Calculated properties

## orthorhombic AlGaSr2Te5 [Cmc2_1]
r2SCAN+rVV10 results
main component Vzz of the EFG tensor at Ga: 2.71 ×10²¹ V/m²
η of the EFG at Ga: 0.68
absolute value of the nuclear quadrupole coupling constant of gallium: 11.2 MHz
highest Ga NQR frequency: 6.03 MHz
main component Vzz of the EFG tensor at Al: 0.55 ×10²¹ V/m²
η of the EFG at Al: 0.75

## orthorhombic Al5CuRh6 [Cmmm]
DFT (r2SCAN) results
D(EF): 0.24 per eV per atom